Calculated properties

Hf6C5As2(0001) (space group No. 166) / r2SCAN+rVV10 / work function 5.71 eV
Ag2CdSiS4 (space group No. 82) / r²SCAN / density 4.50 g/cm³ / energy above competing phases -10 meV/atom / cohesive energy 3.49 eV/atom